DFT results

| Crystal | Space group | Case | Method | Result |
|---|---|---|---|---|
| CaAg4P2 | Cmmm, No. 65 | neutral missing phosphorus atom (VP), 35-atom host supercell | DFT-r2SCAN | DOS within ~0.4 eV of EF 0.228 states/eV per atom |
| Zr7TaC4N4 | Pm, No. 6 | molybdenum substitutional on zirconium (MoZr) (site 3 of 7), 1 out of 21 | DFT-r2SCAN | DOS within ~0.4 eV of EF 0.293 states/eV per atom |
| ScMn6GaGe5 | P-6m2, No. 187 | neutral missing germanium atom (VGe) (site 1 of 4), 39-atom host supercell | DFT-HSE06 | DOS within ~0.4 eV of EF 0.332 states/eV per atom; spin polarization P close to the Fermi level -20.02 %; largest local magnetic moment (spin contribution) 3.772 Bohr magnetons |
| ZrIrGa2 | Cmcm | Mo substituting for Zr, 1 in 8 | r²SCAN+SOC | DOS within ~0.4 eV of EF 0.367 states/eV per atom |